HfZrPt12In2 (space group I4/mmm) by r2SCAN+D3(BJ)-ATM -> volume 16.1 Å³/atom